Calculated properties

triclinic Sc₃AuO₆(100) (space group P1̄, triclinic), 9.6 Å slab by r²SCAN → E_surf 1.50 J m⁻²